First-principles data

Q: What does PBE0-D3(BJ) give for the gas-phase reaction AlCl2(SH) → AlCl2 + SH?
A: The Al-S bond length to the leaving ligand in the reactant is 2.157 angstrom, the total bond order to the leaving ligand (Wiberg-Mayer analysis) is 1.06, the relaxed force constant of the dissociating bond is 242 N/m, the q_Bader(leaving ligand) in the reactant is -0.73 e and the electronic dissociation energy to unrelaxed fragments is 388 kJ mol⁻¹.